Simulation summary

Calculations on the gas-phase reaction SbMe2(NH2) → SbMe2 + NH2 with r²SCAN-D4//PBE0-D3(BJ) (remark: not checked against measurements) yield a bond dissociation enthalpy (BDE) at 298 K of 258.6 kJ mol⁻¹.
Calculations on a surface Ti atom (bonded to 7 Si, and to N of the adsorbate; level with the adsorbate-free surface's top heavy atom) beside intact adsorbed NH2 on clean C54-TiSi2(001) (coverage 0.64 per nm²) with RPBE ΔSCF on r²SCAN+rVV10 geometries (remark: its lab check passed, but had no case like this; the thin slab distorts; the surface is metastable, as it has a lower form) yield a Ti 2p3/2 BE shift from the substrate signal of 0.56 eV.
Calculations on the reaction TiCpCl3* + H* → TiCpCl2* + HCl* on Al-terminated γ-TiAl(110) with harmonic transition-state theory on optB88-vdW//rev-vdW-DF2 (remark: the same calculation in rev-vdW-DF2 missed its lab check on barriers; probably too high; only an estimate, as no saddle converged) yield a log10 of the forward rate constant in site⁻¹ s⁻¹ at 200 °C and unit coverages of 3.4, a log10 of the forward rate constant in site⁻¹ s⁻¹ at 300 °C and unit coverages of 5.3, a log10 of the forward rate constant in site⁻¹ s⁻¹ at 400 °C and unit coverages of 6.6 and a log10 of the reverse rate constant in s⁻¹ at 300 °C, per site at unit coverages of 13.1.
Calculations on an In atom (bonded to 5 O and 1 H; to 5 O without the defect; 1.82 Å from the defect) at an O vacancy holding one H (charge +1; as H on metal; the missing O was bonded to 1 In, 1 Ga and 2 Zn; nearest metals In at 1.9 Å, Zn at 2.0 Å, Zn at 2.1 Å, Ga at 2.2 Å and Ga at 3.6 Å) in amorphous mixed oxide of indium, gallium and zinc in the atomic proportions 2:1:1 with r2SCAN (remark: such values missed their lab check, which had only other elements; a learned potential made the glass) yield a C_Q(¹¹⁵In) of -299 MHz and a ηQ of 0.09.